{"compound": "SF₄ adsorbate on a hydroxylated monoclinic ZrO₂(1̄11) surface with a bridging OH coverage of 4.5 per nm²", "system": "coverage 0.75 × 10¹⁴ cm⁻², molecular state", "method": "r²SCAN+rVV10", "remark": "at best metastable, as a reacted form is lower in r2SCAN+rVV10", "shortest bond from adsorbate F to surface Zr [Å]": 2.27, "largest change in S-F bond length on adsorption [Å]": 0.230}